First-principles data

Bi₂Se (P-3m1), +1.2% uniaxial strain along [11-20] / PBE+D3 / tension-positive uniaxial stress: 0.424 GPa
Be₃InPAs₂ (P-6m2) / r2SCAN / density of electronic states g(E) within roughly 0.2 eV on either side of the Fermi level: 0.286 states/eV per atom
ordered Ge₂.₅Si₀.₅N₄ (Pm) / LDA / average electron effective mass: 0.32 mₑ
Mn₂SnTiO₆ (R3) / PBE0 / total magnetic moment per atom: 0.00 μB per atom